Calculated properties

At the r2SCAN meta-GGA level, TiNbAlC (P-3m1) shows a share of the equilibrium shape on {0001} of 17.6 %.